Calculated properties

Compound	Space group	Functional	Result
ordered Ge0.1Si0.9	No. 44	PBEsol	density 2.662 g/cm³; mean distance to the nearest neighbour 2.356 Å; lattice constant a 3.859 Å; lattice constant b 19.29 Å; lattice constant c 5.455 Å; mean distance from the Ge site to its 4 nearest neighbours 2.392 Å
Zn2HgSe3	No. 5	r2SCAN	density 6.925 g/cm³; mean distance to the nearest neighbour 2.483 Å; lattice constant a 7.237 Å; lattice constant b 3.961 Å; lattice constant c 9.535 Å; β of the conventional cell 94.43 °
Au2KP2	No. 139	r2SCAN	density 8.289 g/cm³; mean distance to the nearest neighbour 2.601 Å; lattice constant a 4.460 Å; lattice constant c 9.969 Å; mean distance from the Au site to its 4 nearest neighbours 2.628 Å
CaAl2Si2-type Mg2BaAs2	No. 164	r2SCAN	density 4.136 g/cm³; mean distance to the nearest neighbour 2.829 Å; lattice constant a 4.481 Å; lattice constant c 7.755 Å; shortest distance from Mg to another atom 2.699 Å
Ga4Pt2ZrHf	No. 38	r2SCAN	density 11.69 g/cm³; mean distance to the nearest neighbour 2.600 Å; lattice constant a 6.413 Å; lattice constant b 4.230 Å; lattice constant c 9.836 Å; mean distance from Zr to its 17 nearest neighbours 3.146 Å
TaVN	P31m	r2SCAN	density 11.47 g/cm³; mean distance to the nearest neighbour 2.051 Å; lattice constant a 5.102 Å; lattice constant c 4.736 Å; mean distance from the V site to its 3 nearest neighbours 2.006 Å
Ti3VC2N2	No. 123	r2SCAN	density 5.390 g/cm³; mean distance to the nearest neighbour 2.111 Å; lattice constant a 4.221 Å; lattice constant c 4.262 Å; mean distance from the V site to its 6 nearest neighbours 2.118 Å
Al4NPSb2	No. 6	r2SCAN	density 3.891 g/cm³; mean distance to the nearest neighbour 2.223 Å; lattice constant a 6.371 Å; lattice constant b 3.886 Å; lattice constant c 6.834 Å; β of the conventional cell 90.56 °
Zn4Sn2SeTe5	No. 156	PBEsol	density 6.874 g/cm³; mean distance to the nearest neighbour 2.860 Å; lattice constant a 4.096 Å; lattice constant c 20.21 Å; mean distance from the Zn site to its 6 nearest neighbours 2.843 Å
TiZrSi	No. 69	r2SCAN	density 5.329 g/cm³; mean distance to the nearest neighbour 2.666 Å; lattice constant a 5.131 Å; lattice constant b 8.811 Å; lattice constant c 9.219 Å; mean distance from the Zr site to its 15 nearest neighbours 3.102 Å
Cd4Zn4S7Se	P3m1	r2SCAN	density 4.628 g/cm³; mean distance to the nearest neighbour 2.403 Å; lattice constant a 3.984 Å; lattice constant c 26.48 Å; mean distance from the Cd site to its 4 nearest neighbours 2.533 Å
HfRbCsCl6	No. 216	r2SCAN	density 3.653 g/cm³; mean distance to the nearest neighbour 2.724 Å; lattice constant a 10.35 Å; mean distance from Rb to its 12 nearest neighbours 3.661 Å; mean distance from Cs to its 12 nearest neighbours 3.661 Å